Q: What does SOGGA11 give for MgHgSe₂ [P3m1]?
A: The lowest zone-centre optic mode frequency (negative when imaginary) is 26.85 cm⁻¹.

Task: estimate the PBEsol result for BeZn₃Te₄ [P4̄3m] (-3% biaxial strain in the (001) plane).
Answer: lowest zone-centre optic mode frequency (negative when imaginary) 47.72 cm⁻¹, average high-frequency dielectric constant 8.636, direction-averaged n(0) 2.939 and birefringence (n_e − n_o) 0.066

Q: What does MACE-MPA-0 (machine-learned potential) give for Ag₂Sb₂O₇ [C2/m] (remark: doubtful: it relaxed to a cell whose proportions differ from the given one's by over 8%)?
A: The lowest zone-centre optic mode frequency (negative when imaginary) is -46.73 cm⁻¹.

Q: What does PET-MAD-S 1.6 (machine-learned potential) give for B₄N₂PAs [P3m1] (+2.25% shear strain between [11-20] and [0001])?
A: The lowest zone-centre optic mode frequency (negative when imaginary) is 137.3 cm⁻¹.